Within r2SCAN meta-GGA, InAl2P3 (Cc) is found to have a one-dimensional r.m.s. amplitude of vibration of indium atoms at 0 K of 0.040 Å, a one-dimensional r.m.s. amplitude of vibration of aluminum atoms at 0 K of 0.051 Å and a one-dimensional r.m.s. amplitude of vibration of phosphorus atoms at 0 K of 0.048 Å.